DFT results

We ran RPBE//r2SCAN+rVV10 on the etch step (*Si)3SiCl + HF(g) → (*Si)2SiClF + *SiH (HF breaking the Si-Si back bond) on (111) surface of silicon with one Cl atop every top-layer Si atom (cell area 1.15 nm²) (remark: not checked against measurements; other bonds change too) and found that its energy of the product relative to the separated reactants is 0.88 eV.

We ran RPBE//r2SCAN+rVV10 on the reaction BuSH → SBu* + H* (by S-H scission, with the H going to the surface's O; BuSH = butanethiol) on W(110), with half a layer of O in threefold hollows (2×1) (1.13 nm² cell) (remark: not checked against measurements) and found that its reaction energy with the products still adsorbed, referenced to the separated reactants is -0.09 eV.

When the reaction O-[C4H12NSi]* + AlMe3 → O-AlMe2* + [C4H12NSi]Me (AlMe3 = trimethylaluminium) at a full inhibitor layer of bis(dimethylamino)dimethylsilane (bound by SiMe2(NMe2)2 + H* → SiC4H12N* + C2H7N; 1.8 per nm²), less one molecule per cell, on a-Al2O3 with a surface OH coverage of 7.2 per nm² (supercell area of 1.11 nm²) is calculated with rev-vdW-DF2//r2SCAN+rVV10 (remark: not checked against measurements; one patch of a glass that a learned potential made; other bonds change too; the slab has a lower form), the reaction energy with the products still adsorbed, referenced to the separated reactants is -1.61 eV and the reaction energy from the separated reactants to the separated products is -0.70 eV.

When the elementary step RuH(PF2)2(PF3)2* + * → Ru(PF2)2(PF3)2* + H* on Ru(0001) is calculated with r2SCAN+rVV10//rev-vdW-DF2 (remark: this method puts whole depositions too far uphill; a bond is so stretched that an adsorbate may be little more than its pieces), the reaction energy at infinite separation of the adsorbed species is -0.22 eV.

When the surface reaction SiClF2* → SiClF* + F* on the Ni-terminated δ-Ni2Si(100) surface (axes b < a < c) is calculated with rev-vdW-DF2 (remark: not checked against measurements), the reaction energy at infinite separation of the adsorbed species is 0.71 eV.

When the elementary step CHCHCHO* + * → CCHCHO* + H* on Cu(111) is calculated with optB88-vdW//rev-vdW-DF2 (remark: not checked against measurements), the reaction energy at infinite separation of the adsorbed species is 0.40 eV.

We ran RPBE//rev-vdW-DF2 on the reaction C6H6* → cyclo[CCHCHCHCHCH]* + H* on Mo(321) (remark: not checked against measurements) and found that its reaction energy at infinite separation of the adsorbed species is -0.01 eV.

We ran RPBE//rev-vdW-DF2 on the reaction AlCl3* → AlCl2* + Cl* on Al/Sc-terminated Al3Sc(111) (remark: this method puts whole depositions too far uphill) and found that its reaction energy at infinite separation of the adsorbed species is -0.23 eV.